First-principles data

crystal, system, method, remark, ⁷¹Ga quadrupole coupling constant (C_Q) [MHz], asymmetry parameter η of the electric field gradient tensor
InGaZnO4 in the amorphous state, "Ga atom (bonded to 5 O; to 4 O without the defect; 2.34 Å from the defect) at an O vacancy holding one H (charge +1; as H on metal; the missing O was bonded to 1 In, 2 Ga and 1 Zn; nearest metals Ga at 1.8 Å, Zn at 2.1 Å, In at 2.3 Å, Ga at 2.3 Å and Ga at 3.4 Å)", r²SCAN, such values missed their lab check; a learned potential made the glass, 33.0, 0.45